DFT results

With transition-state theory on r2SCAN+rVV10, we obtain for the reaction O-H* + MoCl5 → O-MoCl4* + HCl on monoclinic HfO2(001) (aminated, bridging NH2: 3.8 nm⁻², bridging OH: 3.8 nm⁻²) (1.06 nm² surface unit cell, gas-phase pressure of 10 Pa) (remark: this method missed its lab check on sticking probabilities; the slab has a lower form; with estimated vibrations) a log10 of the reverse rate constant in s⁻¹ at 250 °C of 10.9 and a log10 of the reaction probability per surface collision at 250 °C of 0.0.
Calculations on the reaction Mo(C6H6)2 → C12H11Mo* + H* (by C-H scission) at a full inhibitor layer of aniline (bound by aniline → C6H6N* + ½ H2; 2.7 per nm²) on clean W(110) (1.48 nm² surface unit cell, gas-phase pressure of 10 Pa) with transition-state theory on optB88-vdW//r2SCAN+rVV10 (remark: not checked against measurements; the inhibitors move aside, over an unknown barrier; with estimated vibrations) yield an Arrhenius activation energy at 250 °C, relative to the adsorbed state of 1.16 eV, a log10(k/s⁻¹) from the adsorbed state at 250 °C of 0.8 and a log10 of the reverse rate constant in s⁻¹ at 250 °C of 5.0.
With transition-state theory on HSE06-D3(BJ)//r2SCAN+rVV10, we obtain for the reaction O-[C10H23Si]* + Ru(EtCp)2 → O-Ru(EtCp)* + [C10H23Si]EtCp (Ru(EtCp)2 = bis(ethylcyclopentadienyl)ruthenium) at a full inhibitor layer of (dimethylamino)dimethyl(octyl)silane (bound by SiMe2(nOct)(NMe2) + H* → SiC10H23* + C2H7N; 2.8 per nm²), less one molecule per cell, on amorphous SiO2 with 4.1 OH per nm² (1.45 nm² cell, gas at 10 Pa) (remark: not checked against measurements; from a constrained structure, not a true saddle; one patch of a glass that a learned potential made; the reference layer relaxed to a lower form; the slab has a lower form; with estimated vibrations) a log10(k/s⁻¹) from the adsorbed state at 250 °C of -45.5.
With transition-state theory on optB88-vdW//r2SCAN+rVV10, we obtain for the reaction CH3S* + H2O → MeSH + OH* at a full inhibitor layer of methanethiol (bound by MeSH → CH3S* + ½ H2; 6.3 per nm²) on clean Ru(0001) (1.57 nm² surface unit cell, gas-phase pressure of 10 Pa) (remark: r2SCAN+rVV10 missed its lab check on layers' densities and losses) an Ea for desorption of the gaseous product (Arrhenius, 250 °C) of 0.93 eV and a log10 of the first-order rate constant for desorption of the gaseous product in s⁻¹ at 250 °C of 8.4.
Calculations on bis(cyclopentadienyl)ruthenium adsorbed on (111)-oriented TiN terminated by a full monolayer of NH instead of the next plane of nitrogen (0.93 nm² supercell) with r2SCAN+rVV10 (remark: not checked against measurements) yield an energy change on adsorption of the intact molecule (negative if bound) of -0.65 eV.